Simulation summary

| Compound | Theory | Remark | ΔEf [CH4(g)/H2(g) reference] [eV] |
|---|---|---|---|
| CH2CCH/Rh(100) | rev-vdW-DF2 | this method missed its lab check | 2.08 |